First-principles data

Formula & Case & expt. & Functional & Remark & Result \\
\hline
Cu (111), bare & reaction RuO4 → RuO3* + O* at a full inhibitor layer of CF3COOH (bound by CF3COOH → C2O2F3* + ½ H2; 6.1 per nm²), less one molecule per cell,, cell footprint 1.48 nm² & - & rev-vdW-DF2//r2SCAN+rVV10 & not checked against measurements; its electronic state is in doubt; the inhibitors move aside, over an unknown barrier & apparent barrier (transition state vs. separated reactants) -1.42 eV; surface reaction barrier starting from the adsorbed state 0.98 eV; ΔE$_{TS}$, inhibited minus uninhibited surface, each at its best site 0.38 eV \\
amorphous InGaZnO4 of low density (4.75 g/cm³) & O atom (bonded to 3 In and 1 Ga; 2.63 Å from the defect) at an O vacancy holding one H (charge -1; as H on metal; the missing O was bonded to 3 In; nearest metals In at 2.0 Å, In at 2.2 Å, In at 2.3 Å, Ga at 3.2 Å and Zn at 3.6 Å) & - & HSE06 on r2SCAN geometries & such values missed their lab check; a learned potential made the glass; it may ionize in a larger cell; metals trap two of the electrons, and in HSE06 such forms are almost never as stable as charge +1 & ¹⁷O C_Q 1.02 MHz \\
gaseous GaMe3(NMe3) & name: trimethyl(trimethylamine)gallium & - & ωB97M-V//ωB97X-D3(BJ) & - & C 2p contribution to the orbital from which the electron is removed in vertical ionisation 75 %; Ga 4p contribution to the orbital from which the electron is removed in vertical ionisation 11 %; H 1s contribution to the orbital from which the electron is removed in vertical ionisation 7 %; C 2s contribution to the orbital from which the electron is removed in vertical ionisation 5 %; rms radius of the hole orbital for vertical ionization 1.9 Å \\
ZrCp(NMe2)3 adsorbed on α-cristobalite SiO2(101) with 4.9 Si-CH3 per nm² & molecular adsorbate, areal density 0.61 nm⁻² & - & ωB97M-V//r2SCAN+rVV10 & not checked against measurements & adsorption energy, negative when adsorption is favourable -0.72 eV \\
interstitial H in the GeO$_{2}$/Ge(001) interface region & on the a-GeO$_{2}$ side, 1.7 Å from interface 1, bonds: 1 O at charge +1, 1 H at charge -1 & - & HSE06 & one site in one model; a metastable level; its rebonding leaves an atom further out short of a bond; the defect moves or rebonds away from this site; the H stays a proton, with its electrons on the stack's own atoms; its depth differs with its charge; this method missed its lab check & 0/-1 trap level above the germanium valence band edge 0.16 eV; (0/-1) charge transition level below the CBM of Ge 0.50 eV; thermodynamic transition level ε(0/-1) relative to the valence band maximum of amorphous GeO$_{2}$ 3.67 eV; E$_{C}$ − E$_{t}$ (0/-1, a-GeO$_{2}$) 1.52 eV \\
0.25 ML O(hcp)/Ru(0001)-(2×2) & C atom (bonded to 3 H and Hf) of intact adsorbed HfCp2Me2, θ = 0.99 nm⁻² & - & PBEsol ΔSCF on r2SCAN+rVV10 geometries & not checked against measurements; at best metastable, as a reacted form is lower; the hole is probably overscreened in this small cell & core-level C 1s binding-energy shift (relative to C bonded to 3 H and Hf in gaseous HfCp2Me2, after adding the adsorbate-free surface's work function) 0.43 eV \\
N dopant at the O site of amorphous In-Ga-O with cation ratio In:Ga = 1:2 & oxygen position formerly bound to gallium (1.83 Å) and indium (2.06, 2.15 Å), electron chemical potential at the CBM, atomic references ½N$_{2}$ and ½O$_{2}$ & - & r2SCAN & a learned potential made the glass; not checked against measurements, and a related check on crystals missed; a single hole may be bound too weakly; one site in one model & charged-state formation energy (q = 0) 4.43 eV \\
amorphous mixed oxide of indium, gallium and zinc in the atomic proportions 5:1:6 & In atom (bonded to 4 O; to 5 O without the defect; 2.72 Å from the defect) at an O vacancy holding one H (charge -1; as H on metal; the missing O was bonded to 1 In, 1 Ga and 1 Zn; nearest metals Ga at 1.8 Å, Zn at 2.1 Å, In at 2.7 Å, In at 3.0 Å and Zn at 3.0 Å) & - & LAK on r2SCAN geometries & such values missed their lab check, which had only other elements; a learned potential made the glass; it may ionize in a larger cell; metals trap two of the electrons, and in HSE06 such forms are almost never as stable as charge +1; includes a lasting rearrangement of the glass & ¹¹⁵In quadrupolar coupling constant C_Q -264 MHz \\
Σ3 (55-7)/(-1-13)[1-10] asymmetric tilt boundary in a diamond-cubic C bicrystal & - & - & r2SCAN & not checked against measurements & Griffith work of fracture of the perfect crystal on the boundary planes 11.70 J/m² \\
amorphous In-Ga-Zn oxide (In:Ga:Zn = 1:3:6) & O atom (bonded to 1 In, 1 Ga and 1 Zn; 3.43 Å from the defect) at interstitial H (charge -1; as H on metal; nearest metals Ga at 1.6 Å, In at 2.4 Å, Zn at 2.9 Å, Ga at 2.9 Å and Ga at 3.0 Å) & - & HSE06 on r2SCAN geometries & such values missed their lab check; a learned potential made the glass; usually not the lowest form at this charge & ¹⁷O C_Q 5.90 MHz \\
tetragonal Pt$_{2}$Si & - & formation enthalpy = -213.4 kJ/mol & r2SCAN+rVV10//rev-vdW-DF2 & - & heat of formation -0.8 eV atom⁻¹ \\
gas-phase reaction Ru(MeCp)(dmpd) + NH3 → Ru(dmpd)(NH2) + MeCpH & dmpd: 2,4-dimethylpentadienyl & - & transition-state theory on PBE0-D3(BJ) & not checked against measurements; the saddle lies below the separated products; the barrier from the reactants' complex may be much higher & common logarithm of the pseudo-unimolecular rate constant in s⁻¹ at 200 °C with the co-reactant at 100 Pa -18.5; common logarithm of the pseudo-unimolecular rate constant in s⁻¹ at 300 °C with the co-reactant at 100 Pa -15.0; common logarithm of the pseudo-unimolecular rate constant in s⁻¹ at 400 °C with the co-reactant at 100 Pa -12.4 \\